Calculated properties

## BaAgSn3 (I4mm)
DFT-r2SCAN results
remark: without LO-TO splitting
highest Γ-point phonon frequency: 158 cm⁻¹

## InAl2NP2 (I-4m2)
DFT-r2SCAN results
remark: without LO-TO splitting
highest Γ-point phonon frequency: 496 cm⁻¹

## Ag2CdSnSTe3 (Cm)
DFT-PBEsol results
atomic volume: 30.2 Å3/atom

## Co2NiIn3 (C2/m)
DFT-HSE06 results
theoretical Eg: 0.00 eV